DFT results

Within optPBE-vdW, Cu1 V1 (space group P4/mmm) (fixed VPt cell) is found to have a computed energy band gap of 0.00 eV.
Within HSE, ScVNO (space group P4/mmm) is found to have a computed energy band gap of 1.33 eV.
Mg1 S4 Ta2 (space group Imm2) was studied in TPSSh, where its computed energy band gap equals 0.59 eV.
Within HLE17, Ba2 La1 O6 Ta1 (space group R$\bar{3}$) is found to have a computed energy band gap of 3.54 eV.